Calculated properties

the asymmetric 61.9° grain boundary (1 -5 5)/(-7 -1 1) (Σ17) in bcc Ta / RPBE (remark: not checked against measurements; may depend on the cell's size) / grain boundary formation energy: 1.26 J/m^2
polar orthorhombic (Pca21) ZrO2 with Be on 3.12% of the cation sites and compensating vacancies on 1.56% of the O sites, film constrained in plane to the (111) net of the polar phase, biaxially strained by -2%, own lowest-energy orientation, alloy modeled by one Zr31BeO63 SQS / HSE06 on r2SCAN+rVV10 geometries (remark: not checked against measurements) / energy above the polar Pca2_1 film: 0.0 meV per formula unit
amorphous oxide with a metal composition of In:Ga:Zn = 3:2:1, Ga atom (bonded to 5 O; 3.69 Å from the defect) at interstitial H (charge -1; as a hydroxyl; nearest metals Ga at 2.4 Å, Ga at 2.5 Å, Zn at 2.5 Å, In at 2.7 Å and In at 2.7 Å) / HSE06 on r2SCAN geometries (remark: such values missed their lab check; a learned potential made the glass; it may ionize in a larger cell; metals trap two of the electrons, and in HSE06 such forms are almost never as stable as charge +1) / ⁷¹Ga QCC (C_Q): -5.4 MHz
ferroelectric LN in R3c, rhombohedral, Ni at the Nb position (Ni_{Nb}) / hybrid DFT (HSE06) (remark: less sure for a partly filled d or f shell; a charge may not be stable; the host's gap is unsure; this method missed its lab check) / (+2/+1) CTL above the VBM: 1.39 eV / (+2/+1) CTL below the CBM: 3.74 eV / (+1/-3) CTL above the VBM: 1.78 eV / (+1/-3) CTL below the CBM: 3.35 eV
Cu-Al compound Cu3Al in Pmmn, orthorhombic, freestanding [100]-oriented nanowire, 0.94 nm in diameter,, stoichiometry Al6Cu18, 24 atoms per cell along the wire, b longer than a / RPBE on rescaled r2SCAN geometries (remark: this method missed its lab check on elements' work functions) / electron work function: 4.28 eV
amorphous oxide with a metal composition of In:Ga:Zn = 1:3:6, Ga atom (neighbours O at 1.87, 1.87, 1.94, 2.01 and 2.01 Å; nearest metal Zn at 2.87 Å), quenched structure 7, no defects / HSE06 ΔSCF on r2SCAN geometries (remark: not checked against measurements; a learned potential made the glass) / Ga 2p XPS binding energy shift vs. the mean over Ga atoms in the defect-free film: -0.24 eV
O-vacancy defect near the Hf0.5Zr0.5O2(100) (orthorhombic)/Al2O3 (amorphous) interface, site bonded to 1 Hf and 2 Zr, 3.3 Å on the orthorhombic Hf0.5Zr0.5O2 side of interface 1 / DFT (r2SCAN) (remark: one site in one model; a metastable level in HSE06; the same calculation in HSE06 missed its lab check) / thermodynamic transition level (0/-1) with respect to the valence band maximum of orthorhombic Hf0.5Zr0.5O2: 4.40 eV / thermodynamic transition level (-1/-2) with respect to the valence band maximum of orthorhombic Hf0.5Zr0.5O2: 4.39 eV
monoclinic HfO2 in P21/c, La on Hf's site next to N on O's site, charge -1, spin 1/2, on the O site with 4 Hf at a mean 2.20 Å, about C1 symmetry, nucleus: Hf with 6 O at 2.04 to 2.32 Å and 1 N at 2.17 Å, 2.17 Å from the atom with the most spin / PBEsol on HSE06 geometries (remark: this charge is never the stable one; the isotropic part lacks core polarization) / isotropic hyperfine coupling constant of ¹⁷⁷Hf: -17.2 MHz / axial part (A∥ − A_iso)/2 of the ¹⁷⁷Hf hyperfine tensor: -0.63 MHz
bilayer AlS (GaSe type), antiparallel, AbbA BaaB, registry given bottom first, anions in caps / DFT (LDA) (remark: not checked against measurements) / VBM relative to the vacuum level above: -6.194 eV / conduction band minimum relative to the top vacuum level: -4.521 eV
amorphous ternary oxide containing indium and zinc in a mole ratio of 1 to 1, H atom (neighbours In at 1.83 Å (which has 5 O), In at 1.85 Å (5 O); nearest O at 2.37 and 2.57 Å) at interstitial H (charge -1; as H on metal; nearest metals In at 1.8 Å, In at 1.9 Å, Zn at 2.9 Å, Zn at 3.0 Å and Zn at 3.2 Å) / LAK on r2SCAN geometries (remark: such values missed their lab check, which had only other elements; a learned potential made the glass; usually not the lowest form at this charge) / ²H C_Q: 0.083 MHz / η (EFG): 0.07
amorphous oxide with a metal composition of In:Ga:Zn = 2:1:1, O atom (bonded to 2 In, 1 Ga and 1 Zn; 2.84 Å from the defect) at an O vacancy holding one H (charge +1; as H on metal; the missing O was bonded to 1 In, 2 Ga and 1 Zn; nearest metals Ga at 1.8 Å, Zn at 1.8 Å, In at 2.2 Å, Ga at 2.9 Å and In at 3.7 Å) / DFT (r2SCAN) (remark: such values missed their lab check; a learned potential made the glass) / ¹⁷O quadrupole coupling constant (C_Q): 2.24 MHz / η (EFG): 0.60
wet-etch scission of the Si-O linkage of the low-k or silane-monolayer model cluster Si(C(CH3)3)(OH)2-OSiH3 by H3PO4, 3 additional explicit water molecules, 1 M etchant, associative pathway, not the lowest path found / PBE0-D3(BJ)/SMD//B3LYP-D4 (remark: this method missed its lab check) / ΔG‡(25 °C, largest rise from reactants or any earlier minimum): 97.6 kJ mol⁻¹